DFT results

We ran r2SCAN and r2SCAN+rVV10 on Au2In2Se3S (C2) (remark: signs depend on the cell's orientation) and found that its Pockels tensor component r61 is -5.78 pm/V, its Pockels tensor component r41 is 4.95 pm/V, its Pockels tensor component r12 is -3.78 pm/V, its Pockels tensor component r63 is 2.96 pm/V, its Pockels tensor component r52 is 2.32 pm/V and its Pockels tensor component r43 is 1.52 pm/V.

We ran DFT-r2SCAN on Au2(Se2O5)(SeO3)2 (C2/c) and found that its total (electronic + ionic) dielectric constant is 7.

When Hf3ZrO8 (P1) is calculated with DFT-r2SCAN, the √⟨u_a²⟩ of O at 298 K is 0.068 angstrom, the root-mean-square displacement of oxygen atoms along b at 298 K is 0.071 angstrom and the rms displacement of O along c at 298 K is 0.067 angstrom.